First-principles data

Lu2ScCuO6 in P-1; hybrid DFT (HSE06); formation energy referenced to the P-1 phases of Lu3CuO6 and Sc3CuO6: -8.359 meV per atom
CuLuO6Sc2 in P-1; DFT-PBEsol; formation energy referenced to the P-1 phases of Lu3CuO6 and Sc3CuO6: 25.01 meV per atom